## GeSi6 in Cm, monoclinic, neutral missing Si atom (site 1 of 12), in the silicon-rich limit, using a cell of 42 atoms
GGA-PBEsol results
remark: doubtful: it relaxed to a cell whose proportions differ from the given one's by over 8%
energy of formation: 2.6 eV

## Ga5AlSb6 in P3m1, trigonal, neutral missing Sb atom (site 1 of 6), 36-site supercell, all Δμ = 0 relative to the elemental phases
r²SCAN+rVV10 results
remark: doubtful: it includes the strain energy of another functional's geometry
energy of formation: 3.5 eV

## β-Si3N4, neutral missing Si atom, in the silicon-rich limit, using a cell of 28 atoms
PET-OMat-S+D3(BJ) (machine-learned potential) results
energy of formation: 11.6 eV

## TiMo3N4 in P-6m2, hexagonal, neutral missing Ti atom, 32-site supercell, all Δμ = 0 relative to the elemental phases
PW91 results
remark: doubtful: it includes the strain energy of another functional's geometry
energy of formation: 3.0 eV